First-principles data

1. Zr-V-Ru compound Zr5VRu4 [P4/mmm], (110)-oriented surface, 4.6 Å thick: DFT (PBEsol) (remark: not the ground state; doubtful) density of states within about 0.2 eV of the Fermi level 0.892 states/eV per atom